crystal & case & method & remark & ²H quadrupole coupling constant C_Q [MHz] & EFG tensor asymmetry \\
\hline
non-crystalline In–Ga–Zn oxide with [In]:[Ga]:[Zn] = 5:1:3 & H atom (of a hydroxyl; nearest O at 0.991 and 1.73 Å; its O has Zn at 2.04 Å (which has 4 O), Zn at 2.11 Å (4 O), In at 2.30 Å (5 O)) at an O vacancy holding two H (charge +2; as one H on metal and a hydroxyl; the missing O was bonded to 2 In and 1 Zn; nearest metals In at 2.0 Å, In at 2.1 Å, Zn at 2.3 Å, In at 3.2 Å and Zn at 3.3 Å) & HSE06 on r2SCAN geometries & such values missed their lab check, which had only other elements; a learned potential made the glass & 0.216 & 0.04 \\